Simulation summary

InAlSe2 (010) (Cc) (13.0 Å film) was studied in GGA-PBEsol, where its surface energy equals 0.27 J/m2.
Within HSEsol, nitrogen replacing oxygen (NO) (next to 1 Mo) in natrochalcite-type NaH3Co2Mo2O10 (1 in 20) is found to have a calculated largest eigenvalue gap in the neighborhood of the Fermi level of 2.059 eV, a calculated highest occupied to lowest unoccupied eigenvalue gap of 2.059 eV, a net spin magnetic moment per cell of 13 μB and a largest local spin magnetic moment μ_spin of 2.926 μB.
Within HSE, titanium replacing tantalum (TiTa) in TaRhSi (Pnma) (1 in 8) (remark: doubtful: the average over energy may be far from the value at the Fermi level itself, and can even change the other way) is found to have a N(E) within ~0.4 eV of E_F of 0.260 states/eV per atom.
Within LDA, WCo3Al2 (110) (P4/mmm) (7.7 Å film) is found to have a WF of 5.01 eV.
CdSn5TeS5 (Cm) was studied in r²SCAN (remark: doubtful: the cell and its end members may not have kept one structure), where its excess enthalpy over a mechanical mixture of C2/m CdSn5Te6 and C2/m CdSn5S6 equals 1.485 meV/atom.
Within vdW-DF-cx, the (100) surface of TiIrCoGe (I-4m2) (9.6 Å film) is found to have a calculated bandgap energy of 0.00 eV.
Within LDA, S substituting for Ge in diamond-cubic Ge (Fd-3m) (1 in 54) is found to have a N(E) within ~0.4 eV of E_F of 0.100 states/eV per atom.
Within GGA-PBEsol, neutral bismuth on the tellurium site (BiTe) (site 2 of 2) in Sc8Bi3AsTe4 (R-3m) (32-atom cell, from the pure elements) is found to have an E_form of 0.93 eV.